DFT results

When LaYAg₂Sb₄ (space group P4mm, no. 99) is calculated with r²SCAN+rVV10, the minimum Ag–Sb interatomic distance is 2.86 Å, the minimum Sb–Sb interatomic distance is 3.06 Å, the minimum Y–Sb interatomic distance is 3.19 Å and the minimum La–Sb interatomic distance is 3.24 Å.
When EuLu2O4 (space group Pnma) is calculated with r2SCAN, the minimum Lu–O interatomic distance is 2.17 Å and the minimum Eu–O interatomic distance is 2.56 Å.